Calculations on CsRbH2 (P4/mmm) with GGA-PBE (remark: doubtful: it includes the strain energy of another functional's geometry) yield an energy of mixing from CsH and RbH in the Fm-3m structure of 10.61 meV/atom.